First-principles data

Within HSE06 hybrid DFT, the (0001) surface of Sc4Co2Au (R-3m) (21.3 Å film) is found to have a density of states within about 0.2 eV of the Fermi energy of 0.428 states/eV per atom.
A two-dimensional structure of NbS2Br2 (C2/m) (3 layers) was studied in r2SCAN+D3(BJ), where its calculated energy band gap equals 1.70 eV.
Within r2SCAN meta-GGA, InAl3As3Sb(11-20) surface (P3m1) (8.3 Å film) is found to have a calculated Eg (direct) of 1.743 eV.
Within DFT (PBEsol), CdSn4Te5(110) surface (I4) (13.9 Å film) is found to have a γ_surf of 0.32 J m⁻².
Within DFT (PBEsol), a film with its surfaces parallel to the (0001) planes of CrPd3Cu3 (about 11 Å thick (on the ordered crystal's own axes)) (remark: not the ground state) is found to have a density of states within about 0.2 eV of the Fermi energy of 0.835 states/eV per atom, a spin polarisation near the Fermi level of 55.21 % and a largest local magnetic moment (spin contribution) of 3.290 μB.
Ti6Si2C (P-62m) was studied in MACE-MPA-0 (machine-learned potential), where its volume per atom equals 14.1 Å³ per atom.
Within r2SCAN meta-GGA, CaMgCu (Pbcm) (remark: without LO-TO splitting) is found to have a top zone-centre optical mode of 291 cm-1.
Hf3Pt2Ag3 (P-62m) was studied in r2SCAN+rVV10 (remark: doubtful: it includes the strain energy of another functional's geometry), where its E_form equals -0.57 eV/atom.
The (10-10) surface of RuCuZn2 (R-3m) (7.7 Å film) was studied in r2SCAN+D3(BJ), where its work function equals 4.45 eV.
Within BEEF-vdW, Sc2Te3 (Immm) (remark: doubtful: it includes the strain energy of another functional's geometry) is found to have an E_form of -1.17 eV/atom.
Ta6VC7 (R-3m) was studied in r2SCAN meta-GGA, where its density of states within about 0.4 eV of the Fermi energy equals 0.343 states/eV per atom.
Within DFT (PBEsol), a film with its surfaces parallel to the (110) planes of VPd2Cu (about 8 Å thick, with Au for the outermost Cu) is found to have a work function of 4.99 eV.
Within r2SCAN meta-GGA, Al substituting for Zn (site 1 of 7) in MgZn7O8 (R3m) (1 in 21) is found to have a lattice parameter a of 3.222 Å, a lattice parameter c of 62.97 Å, a doped-site bond distance d_avg, averaged over the 4 nearest neighbours of 1.794 Å and an atomic volume change ΔΩ/Ω0 of -0.044 %.
Within HSE06 hybrid DFT, the Ge_Si defect in CaZrSi2O7 (C2) (1 in 6) is found to have a calculated largest energy gap near the Fermi level of 6.612 eV and a calculated E_gap (HOMO-LUMO) of 6.612 eV.
Within HSE06 hybrid DFT, a neutral P-on-Se antisite (site 4 of 4) in KTiPSe5 (P-1) (32-atom cell) is found to have a maximum atomic displacement in the host lattice of 0.173 Å.
Within OFR2, MoW3Te8 (Pm) (remark: doubtful: it includes the strain energy of another functional's geometry) is found to have an E_form of -0.17 eV/atom.